First-principles data

InN (indium nitride) (space group No. 186), Al on In's site at the I2 stacking fault on (0001), defect charge of 0 by HSE06 on r2SCAN geometries (remark: not checked against measurements) → segregation energy at the site closest to the fault plane (negative = bound) 0.036 eV, segregation energy at the lowest-energy site near the fault (negative = bound) 0.001 eV
InAs (indium arsenide) (space group No. 216), B on In's site at the intrinsic stacking fault on (111), defect charge of 0 by HSE06 on r2SCAN geometries (VASP) (remark: not checked against measurements) → segregation energy at the site closest to the fault plane (negative = bound) 0.027 eV, segregation energy at the lowest-energy site near the fault (negative = bound) -0.018 eV
InP (indium phosphide) (space group No. 216), Fe on In's site at the intrinsic stacking fault on (111), defect charge of 0 by PBEsol on rescaled r2SCAN geometries (VASP) (remark: not checked against measurements) → segregation energy at the site closest to the fault plane (negative = bound) 0.002 eV, segregation energy at the lowest-energy site near the fault (negative = bound) -0.006 eV
Mo (space group Im-3m), Sn on Mo's site at the coherent twin boundary on (112) by PBEsol on r2SCAN geometries (remark: not checked against measurements) → segregation energy at the site closest to the fault plane (negative = bound) -0.206 eV
Al3Sc (scandium trialuminide) (space group No. 221), W on Sc's site at the superlattice intrinsic stacking fault on (111), R = 1/3[-1-12] by RPBE on r2SCAN geometries (remark: not checked against measurements; the reference site may not be converged) → segregation energy at the site closest to the fault plane (negative = bound) -0.182 eV, segregation energy at the lowest-energy site near the fault (negative = bound) -0.182 eV
GaN (space group P63mc), Te on N's site at the extrinsic stacking fault on (0001), charge +1 by r²SCAN (remark: not checked against measurements) → dopant segregation energy at the site closest to the fault plane, taken from the side of the polar fault with the lower dopant energy, negative values meaning segregation is favored 0.133 eV, dopant segregation energy at the most favorable site near the fault, taken from the side of the polar fault with the lower dopant energy, negative values meaning segregation is favored -0.048 eV
Ru (ruthenium) (space group No. 194), Ru vacancy at the coherent twin boundary on (10-11) by r²SCAN (remark: not checked against measurements) → segregation energy at the smaller site in the fault plane (negative = bound) -0.722 eV
Al (aluminum) (space group No. 225), interstitial B at the intrinsic stacking fault on (111) by r2SCAN (VASP) (remark: not checked against measurements) → defect–fault interaction energy at the energetically preferred fault site, negative if attractive -0.475 eV
Si (silicon) (space group No. 227), Bi on Si's site at the coherent twin boundary on (111), defect charge of +1 by r2SCAN (VASP) (remark: not checked against measurements) → segregation energy at the site closest to the fault plane (negative = bound) -0.074 eV
NiAl (nickel monoaluminide) (space group No. 221), Co on Al's site at the antiphase boundary on (110), 1/2[1-11] shift, after a sideways translation away from the ideal geometry by r²SCAN (remark: not checked against measurements) → segregation energy at the site closest to the fault plane (negative = bound) -0.156 eV
Sn substituting for one Ir atom at a depth of 0.8 Å in Si-terminated IrSi(011), cell edges b₀ < a₀ < c₀, Sn sits off the site in the optimized structure by rev-vdW-DF2 (remark: this method missed its lab check on pure metals; reference state: a whole plane shifted sideways, so it may depend on the slab's size; reference state: metastable, as a structure with a displaced host atom lies lower) → energy of segregation from the corresponding site 3.5 Å deep to this site (negative if favorable) -1.80 eV
Co/Si-terminated CoSi(100) with one Co atom 0.1 Å below the surface replaced by B by r2SCAN+rVV10 on rescaled rev-vdW-DF2 geometries (remark: the same calculation in rev-vdW-DF2 missed its lab check on pure metals; the slab may have a lower magnetic state) → energy of segregation from the corresponding site 4.3 Å deep to this site (negative if favorable) -2.29 eV